Computed values

Within DFT-r2SCAN, monoclinic SrPdP2O8 (space group C2/c, no. 15) (at T = 600 K) is found to have a frequency at 50% cumulative lattice thermal conductivity for 100 nm grains of 69 cm⁻¹ and a frequency at 90% cumulative lattice thermal conductivity for 100 nm grains of 552 cm⁻¹.

Within DFT-r2SCAN, trigonal Al2SrC2 (space group P-3m1, no. 164) (at T = 600 K) is found to have a frequency at 50% cumulative lattice thermal conductivity for 100 nm grains of 157 cm⁻¹ and a frequency at 90% cumulative lattice thermal conductivity for 100 nm grains of 381 cm⁻¹.

Within DFT-r2SCAN, Li3GaSiO5 (space group Pna21) (at 600 K) is found to have a frequency at 50% cumulative lattice thermal conductivity for 100 nm grains of 85 cm⁻¹ and a frequency at 90% cumulative lattice thermal conductivity for 100 nm grains of 219 cm⁻¹.

hexagonal ordered In0.25Ga0.75Se (space group P6_3mc, no. 186) (at T = 300 K) was studied in r²SCAN+rVV10, where its frequency at 50% cumulative lattice thermal conductivity for 100 nm grains equals 61 cm⁻¹ and its frequency at 90% cumulative lattice thermal conductivity for 100 nm grains equals 101 cm⁻¹.

orthorhombic HoPS (space group Pnma, no. 62) (at T = 600 K) was studied in DFT-r2SCAN, where its frequency at 50% cumulative lattice thermal conductivity for 100 nm grains equals 77 cm⁻¹ and its frequency at 90% cumulative lattice thermal conductivity for 100 nm grains equals 185 cm⁻¹.

Within DFT-r2SCAN, triclinic Cu2BaSiSeS3 (space group P1, no. 1) (at T = 300 K) is found to have a frequency at 50% cumulative lattice thermal conductivity for 100 nm grains of 40 cm⁻¹ and a frequency at 90% cumulative lattice thermal conductivity for 100 nm grains of 121 cm⁻¹.

monoclinic ZrMgSe3 (space group P2_1/m, no. 11) (at T = 600 K) was studied in r²SCAN+rVV10, where its frequency at 50% cumulative lattice thermal conductivity for 100 nm grains equals 49 cm⁻¹ and its frequency at 90% cumulative lattice thermal conductivity for 100 nm grains equals 128 cm⁻¹.

Au3ScO6 (space group P-1) (at 600 K) was studied in DFT-r2SCAN, where its frequency at 50% cumulative lattice thermal conductivity for 100 nm grains equals 68 cm⁻¹ and its frequency at 90% cumulative lattice thermal conductivity for 100 nm grains equals 186 cm⁻¹.

Within r²SCAN+U, CoPdTeO6 (space group P-31c) (at 600 K) is found to have a frequency at 50% cumulative lattice thermal conductivity for 100 nm grains of 100 cm⁻¹ and a frequency at 90% cumulative lattice thermal conductivity for 100 nm grains of 249 cm⁻¹.

orthorhombic AlZnON (space group Pmc2_1, no. 26) (at T = 600 K) was studied in DFT-r2SCAN, where its frequency at 50% cumulative lattice thermal conductivity for 100 nm grains equals 109 cm⁻¹ and its frequency at 90% cumulative lattice thermal conductivity for 100 nm grains equals 468 cm⁻¹.

Within DFT-r2SCAN, cubic Cr4GaSe8 (space group F-43m, no. 216) (at T = 300 K) is found to have a frequency at 50% cumulative lattice thermal conductivity for 100 nm grains of 53 cm⁻¹ and a frequency at 90% cumulative lattice thermal conductivity for 100 nm grains of 114 cm⁻¹.

Within DFT-r2SCAN, monoclinic NbBiO4 (space group C2/c, no. 15) (at T = 300 K) is found to have a frequency at 50% cumulative lattice thermal conductivity for 100 nm grains of 115 cm⁻¹ and a frequency at 90% cumulative lattice thermal conductivity for 100 nm grains of 423 cm⁻¹.

Within DFT-r2SCAN, triclinic In3AuO6 (space group P-1, no. 2) (at T = 300 K) is found to have a frequency at 50% cumulative lattice thermal conductivity for 100 nm grains of 85 cm⁻¹ and a frequency at 90% cumulative lattice thermal conductivity for 100 nm grains of 232 cm⁻¹.

trigonal Bi2Sr2Ba (space group P-3m1, no. 164) (at T = 300 K) was studied in r²SCAN+rVV10, where its frequency at 50% cumulative lattice thermal conductivity for 100 nm grains equals 35 cm⁻¹ and its frequency at 90% cumulative lattice thermal conductivity for 100 nm grains equals 63 cm⁻¹.

Within DFT-r2SCAN, Hf7ZrO16 (space group P1) (at 600 K) is found to have a frequency at 50% cumulative lattice thermal conductivity for 100 nm grains of 78 cm⁻¹ and a frequency at 90% cumulative lattice thermal conductivity for 100 nm grains of 403 cm⁻¹.

Within DFT-r2SCAN, Ag2AlBS4 (space group I-4) (at 300 K) is found to have a frequency at 50% cumulative lattice thermal conductivity for 100 nm grains of 51 cm⁻¹ and a frequency at 90% cumulative lattice thermal conductivity for 100 nm grains of 281 cm⁻¹.